Computed values

Formula & Space group & System & Method & Remark & Formation energy E_f [eV] \\
\hline
Mg6CdZnS8 & P4/mmm & neutral Mg vacancy (site 2 of 3), 32-atom cell, from the pure elements & HSE06 & doubtful: it includes the strain energy of another functional's geometry & 6.10 \\
In7As5Sb2 & Cm & neutral V_In defect (site 4 of 7), 42-atom supercell, referenced to the pure elements & PBEsol & doubtful & 1.68 \\
CoNi2Cu3Al6 & Cmmm & neutral Al vacancy (14-fold site), 24-atom cell, from the pure elements & r2SCAN+rVV10 & - & 2.28 \\
Sc3Au2CuZn3 & P31m & neutral V_Au defect, 27-atom supercell, referenced to the pure elements & PBEsol & - & 2.10 \\
LaY2Cu2Al7 & C2/m & neutral La_Al defect (6-fold site), 36-atom supercell, referenced to the pure elements & SG4 & doubtful: it includes the strain energy of another functional's geometry & 2.77 \\
Li2TaNbO6 & Pmm2 & neutral V_O defect (next to 2 Li, 1 Nb and 1 Ta), 40-atom supercell, referenced to the pure elements & HSE06 & doubtful: it includes the strain energy of another functional's geometry & 6.27 \\
Cd2Zn4S5Se & Cm & neutral Zn-on-Cd antisite (next to 4 S), 36-atom cell, from the pure elements & MACE-MPA-0 (machine-learned potential) & - & -0.40 \\
TiPt2Ga & Pmmn & neutral Ga_Ti defect, 32-atom supercell, referenced to the pure elements & optPBE-vdW & doubtful: it includes the strain energy of another functional's geometry & 1.65 \\